the gas-phase dissociative ionization e⁻ + CHF2CH2 → CH2=CF2 + H⁺ + 2 e⁻, parent molecule: 2,2-difluoroethyl radical; B2GP-PLYP-D3(BJ)//ωB97X-D3(BJ) (remark: not checked against measurements); thermochemical threshold energy at 0 K: 15.09 eV
gaseous Sn(dmap), name: (1-dimethylamino-2-propoxo)tin; ωB97M-V//ωB97X-D3(BJ) (remark: not checked against measurements); adiabatic electron affinity (the anion is rearranged): 0.28 eV
gaseous TiClI, name: chloroiodotitanium; binary-encounter-Bethe (BEB) theory on Hartree-Fock orbitals with an ωB97M-V threshold (remark: not checked against measurements; Hartree-Fock's electronic state may differ from DFT's; may be too high, from the shift of the highest orbital); electron-impact ionization rate coefficient (Maxwellian electrons, kT = 2 eV): 1.3e-15 m³/s; electron-impact ionization rate coefficient (Maxwellian electrons, kT = 3 eV): 7.6e-15 m³/s; electron-impact ionization rate coefficient (Maxwellian electrons, kT = 5 eV): 3.5e-14 m³/s; electron-impact ionization rate coefficient (Maxwellian electrons, kT = 10 eV): 1.3e-13 m³/s
[Pd(NH<sub>2</sub>OH)(H<sub>2</sub>O)<sub>3</sub>]2+ (solvent: water), square planar, singlet, ligand bound by 1 amine N, protonated at O on N; ligand, in any protonation state: hydroxylamine; ωB97M-V/SMD//B3LYP-D4 with 12 explicit outer waters (remark: a structure keeps a stray imaginary mode); total intrinsic atomic orbital charge on the outer waters: 0.63 e
aqueous cleavage of the Ti-N bond of Ti(OH)3-NHTi(OH)3 (a cluster model of the oxidised surface of a nitride of Ti) by HO2⁻ (keeping its O-O bond), 3 extra explicit H2O, [etchant] = 1 M, incoming ligand coordinates to the metal first; PBE0-D3(BJ)/SMD//B3LYP-D4 (remark: this method missed its lab check; a lower path may exist; the metal has fewer neighbors than in many solids, so may react far more easily than its film; the metal may hold too few waters; ωB97M-V's barriers on metals are below measured ones; forms with a further bridge, which can be much lower, were left out); Gibbs energy barrier at 25 °C (largest rise from the reactants or any minimum reached first, even off the path): 34.2 kJ/mol; log10 of the Eyring rate per bond in s⁻¹ (25 °C, 1 mol/L of etchant): 6.8
process H<sub>2</sub>O<sub>2</sub> + SiH<sub>2</sub>(OH)(SbH<sub>2</sub>) → H<sub>2</sub>O + SiH<sub>2</sub>(OH)(OSbH<sub>2</sub>) in the aqueous phase, 1 mol dm⁻³ in pure water, undissociated forms, no explicit solvent; DLPNO-CCSD(T)/CBS//B3LYP-D4 plus ωB97M-V/SMD solvation (remark: checked against only a few measurements); Gibbs energy of reaction at 25 °C: -432.7 kJ/mol
orthorhombic TiSi<sub>2</sub> (titanium disilicide) in Fddd, orthorhombic, Ta substitutional on Ti; optB86b-vdW on r2SCAN geometries (remark: not checked against measurements); solution energy (against bulk Ta and bulk Ti): 0.19 eV
added Bi atom in a-Ta<sub>2</sub>N, relaxation started from the biggest holes in the network, averaged over sites; RPBE on r2SCAN geometries (remark: the same calculation in r2SCAN missed its lab check; a learned potential made the glass; the glass settled further at some sites; single hops understate the barrier to diffusion); barrier of the easiest single hop: 2.54 eV; solution energy at the easiest hop's saddle (against bulk Bi): 3.70 eV
an isolated pair of neutral N and Sr atoms, lowest electronic state found, head-on collision, by centre-of-mass energy; scalar-relativistic PBE0 (remark: not checked against measurements); distance of closest approach (at 1000 eV): 0.4111 Å; distance of closest approach (at 3000 eV): 0.2633 Å
gas-phase reaction HF + Si(NH2)4 → NH3 + SiF(NH2)3, second reactant: a molecular model of an amino group; surface modeled: silicon nitride; transition-state theory with Eckart tunneling on ωB97M-V//ωB97X-D3(BJ) (remark: not checked against measurements; part of the path wasn't followed, so the barrier may be higher; overstated, as the saddle lies below the reactants); log10 of the rate constant in cm³ molecule⁻¹ s⁻¹ (100 °C, high-pressure limit): -13.7; log10 of the rate constant in cm³ molecule⁻¹ s⁻¹ (200 °C, high-pressure limit): -13.6; log10 of the rate constant in cm³ molecule⁻¹ s⁻¹ (300 °C, high-pressure limit): -13.5; log10 of the rate constant in cm³ molecule⁻¹ s⁻¹ (400 °C, high-pressure limit): -13.5
reaction H2O* + O* → 2 OH* on Al-terminated RuAl(100) precovered with 20.5 O per nm², 1.07 nm² surface supercell; r2SCAN+rVV10//rev-vdW-DF2 (remark: not checked against measurements; the surface itself rearranges; an adsorbed state may be short-lived; the layer rearranges into a higher form than its reference, and a lower one may exist; the layer has a lower arrangement that the search missed; may include a further rebuilding of the surface); reaction energy (each species adsorbed separately): -2.98 eV
an intermediate of the gas-phase reaction RuCp2 + SiF(OSiH3)3 → RuCpF + Si(OSiH3)3(cyclo[CHCHCHCHCH]), singlet, with both the old and the new bonds; second reactant: a molecular model of a fluoride; surface modeled: silica; ωB97M-V//ωB97X-D3(BJ) (remark: not checked against measurements); enthalpy at 298 K relative to the separated reactants: 227.8 kJ/mol
gas-phase reaction Mg(NEt2)2 + NH3 → Mg(NH2)(NEt2) + HNEt2; PBE0-D3(BJ) (remark: not checked against measurements); reaction enthalpy at 298 K: 7.9 kJ/mol; reaction entropy at 298 K and 1 bar: 38 J/(mol K)
CH<sub>2</sub>CCH<sub>2</sub>(ads) → CH<sub>2</sub>CCH(ads) + H(ads) on the Ir(211) surface; non-spin-polarized r2SCAN+rVV10//rev-vdW-DF2 (remark: the same calculation in rev-vdW-DF2 missed its lab check; these minima needn't be the lowest); forward barrier from the local minimum just before the transition state: -0.001 eV; reverse barrier from the local minimum just after the transition state: 1.025 eV
perovskite-type SrTiO<sub>3</sub> with 2 Na on the Sr sublattice and 1 vacancy on the O sublattice per 4 formula units, minimum-energy arrangement among those tried, cell and ions relaxed to zero stress, Cm, pseudocubic directions a ≤ b ≤ c, single-domain state, fixed cell, 0 K; DFT (PBEsol) (remark: the same calculation in r2SCAN+rVV10 missed its lab check; omits the quantum motion that keeps real SrTiO3 non-polar); mean static permittivity: 28.4; static permittivity along a: 44.9; static permittivity along b: 20.5; static permittivity along c: 19.7
bare Ru(0001) slab, reaction [C6H15O3Si]* + Hf(MeCp)2Me(OMe) → Me* + [C6H15O3Si]Hf(MeCp)2(OMe)* (Hf(MeCp)2Me(OMe) = methoxo(methyl)bis(methylcyclopentadienyl)hafnium) at a full inhibitor layer of trimethoxy(propyl)silane (bound by Si(nPr)(OMe)3 → SiC6H15O3* + ½ H2; 1.9 per nm²), 1.57 nm² supercell, gas pressure 10 Pa; transition-state theory on optB88-vdW//r2SCAN+rVV10 (remark: not checked against measurements; the product can fall back, so it assumes a further step that takes 1 s; with estimated vibrations); log10 of the net rate per site in s⁻¹, ignoring competing reactions (150 °C): -17.4; log10 of the net rate per site in s⁻¹, ignoring competing reactions (250 °C): -16.6; log10 of the net rate per site in s⁻¹, ignoring competing reactions (350 °C): -16.8